Computed values

monoclinic silver arsenide (Ag2As3) in C2/m, monoclinic / DFT-r2SCAN / mean atoms-in-molecules (AIM) charge on Ag: 0.12 e / mean atoms-in-molecules (AIM) charge on As: -0.08 e
BaSrAuN in Cmcm / r2SCAN+rVV10 shifted to the HSE06 gap / refractive index along the a axis at 589 nm: 2.31 / refractive index along the b axis at 589 nm: 3.97 / refractive index along the c axis at 589 nm: 2.82
orthorhombic Ba3Zn8In3 intermetallic in Immm, orthorhombic / DFT-r2SCAN / mean Ba Bader volume: 26.5 Å^3 / mean Zn Bader volume: 21.5 Å^3 / mean In Bader volume: 27.9 Å^3
Rh5PdSn3 in P63/mcm / DFT-r2SCAN / nearest-neighbour Rh–Sn distance: 2.57 Å / NN Pd–Pd separation: 2.77 Å / NN Rh–Rh separation: 2.77 Å
orthorhombic copper gallium selenide (Cu2GaSe3) in Imm2, orthorhombic / DFT-r2SCAN / rigidity modulus: 25.2 GPa / E-modulus: 67.6 GPa / lateral contraction ratio ν: 0.34 / theoretical density: 5.65 g/cm^3 / bulk modulus: 71.4 GPa / universal elastic anisotropy index: 0.97
orthorhombic potassium mercury fluoride (KHg2F7) in Cmmm, orthorhombic / DFT-r2SCAN / calculated band gap: 0.00 eV
Li2Y2PaSe6 in C2/m / r2SCAN+rVV10 / ΔE to next VB (same spin): 1.62 eV / magnitude of the VBM offset between spin channels: 1.55 eV
tetragonal Fe6Ge2C in P4/mmm, tetragonal / DFT-r2SCAN / worst-axis resistivity scaling figure of merit ρ0 × λ: 35.1 ×10⁻¹⁶ Ω m² / spin polarization P of the electric current: 11 %
triclinic sodium silver zirconium fluoride (NaAgZr2F11) in P-1, triclinic / DFT-r2SCAN / band gap pressure coefficient: -17.5 meV/GPa / calculated band gap volume deformation potential: 0.45 eV / calculated hydrostatic deformation potential of the lowest direct gap (dE/d ln V): 0.92 eV / logarithmic derivative of the magnetic moment with respect to volume: -0.08 / bulk modulus: 25.5 GPa
GaCl3 in C2/m / r2SCAN+rVV10 / energy above hull (E_hull): 0.0 meV/atom / atomisation energy per atom: 3.10 eV/atom / theoretical density: 2.57 g/cm^3 [experimental value: GaCl3 (phase not stated): cohesive energy 2.97 eV per atom (heats of formation), density 2.47 g/cm³ (298 K)]
Ca2Rh5GeSi2 in P4/mbm / DFT-r2SCAN / volume: 15.8 A^3/atom
Zn3Ga4Al in R-3m / DFT-r2SCAN / interband ε2 at 3 eV: 6.8 / interband ε2 at 5 eV: 1.3